| Formula | Space group | Functional | Remark | Formation energy [eV per atom] |
|---|---|---|---|---|
| trigonal NbTaMn | P3m1, #156 | PBEsol | - | 0.03 |
| triclinic C₇H₅N₃S₆ | P1̄, #2 | rVV10 | - | 0.16 |
| orthorhombic W₂B₃ | Imm2, #44 | SevenNet-0 (machine-learned potential) | - | -0.37 |
| Zr2Ti2BiSb | I4mm | HSE06 | - | -0.58 |
| SrMg2Ag | Cmcm | LAK | doubtful: it includes the strain energy of another functional's geometry | -0.14 |
| tetragonal Ca₂SrBaSb₂O | I4mm, #107 | PBEsol | - | -1.71 |
| D0a Ni₃Ta | - | MS1 | - | -0.34 |
| trigonal Ni₁₂Hf₂Si₇ | P3̄, #147 | r2SCAN+rVV10 | - | -0.64 |